Simulation summary

Task: estimate the DFT-PBE result for Ba2ZrNbO6 in P4/mmm.
Answer: ΔH_f -3.0 eV/atom

Experiment gives Mg2Si (Fm-3m) a formation enthalpy of -63.59 kJ/mol (cubic).
Task: estimate the WC result for β-dimagnesium silicide.
Answer: ΔH_f -0.2 eV/atom